[HISS] ZrCo2Ni4 (I4/mmm), (101) surface, 7.3 Å film (remark: doubtful): work function φ = 4.37 eV
[r2SCAN meta-GGA] indium tin bismuth antimonide In4Sn4Bi3Sb (P3m1): mean density of states in a window of roughly ±0.4 eV centred on E_F = 0.419 states/eV per atom, mixing energy relative to InSnSb and InSnBi in the P3m1 structure = 1.960 meV/atom
[DFT (PBEsol)] Mn4FeNi15 intermetallic (P4/mmm), cobalt dopant on a nickel site (site 4 of 6), 3.33% Co doping: unit-cell parameter a = 3.495 angstrom, length of lattice vector c = 17.56 angstrom, average bond length at the dopant site (12 nearest neighbors) = 2.474 angstrom, volume change per atom = -0.230 %
[r2SCAN+D3(BJ)+SOC] Nb2Ir2In (P4/mbm), (100) surface, 3.8 Å film: mean density of states in a window of roughly ±0.2 eV centred on E_F = 0.964 states/eV per atom
[r2SCAN+D3(BJ)] Se3 Te5 Zr4 (Pm), sheet, 1L: work function φ = 4.96 eV
[DFT (PBEsol)] Pd2Si (palladium silicide) (Fm-3m), arsenic dopant on a silicon site, 1/8 substitution: substitution energy = 1.13 eV
[r2SCAN+D3(BJ)] tantalum tungsten sulfide TaWS4 (R3m): mean density of states in a window of roughly ±0.4 eV centred on E_F = 0.331 states/eV per atom
[DFT (PBEsol)] IrCu3Al6 intermetallic (P3m1), (11-20) face, film 6.2 angstroms in thickness: surface energy γ = 1.48 J/m^2
[r2SCAN meta-GGA] Ga2Al3N4P (I-4m2), As substituting for N (next to 4 Al), 12.5% As: theoretical HOMO-LUMO gap = 0.000 eV
[r2SCAN meta-GGA] yttrium iridium antimonide Y5Ir2Sb (I4/mcm), lanthanum dopant on an yttrium site (3-fold site), 10% La doping: unit-cell parameter a = 7.815 angstrom, length of lattice vector c = 13.49 angstrom, average bond length at the dopant site (3 nearest neighbors) = 2.961 angstrom, volume change per atom = 1.526 %
[DFT (PBEsol)] TaNb4Mn5 (P4/mmm), (101) surface, 11.9 Å film: surface energy γ = 3.48 J/m^2
[TM] Ir2Pt intermetallic, (010) film, approximately 12 Å thick, with Co on the outermost Ir sites: magnetic moment per atom = 0.43 μ_B/atom
[DFT (PBEsol)] tin germanide Sn5Ge9 (Imm2): mean density of states in a window of roughly ±0.4 eV centred on E_F = 0.102 states/eV per atom
[optB88-vdW] C2 Ge2 Ti1 V3 (P3m1), neutral vacant vanadium site (site 3 of 3), supercell of 32 atoms: mean density of states in a window of roughly ±0.4 eV centred on E_F = 0.562 states/eV per atom
[rVV10] Mo2 S5 Te1 W1 (P3m1), antimony dopant on a tellurium site, 1/7 substitution: substitution energy = 0.75 eV
[r2SCAN meta-GGA] V2Pd intermetallic (P4/nmm), neutral palladium-on-vanadium antisite (next to 4 Pd and 4 V), supercell of 24 atoms: mean density of states in a window of roughly ±0.4 eV centred on E_F = 0.927 states/eV per atom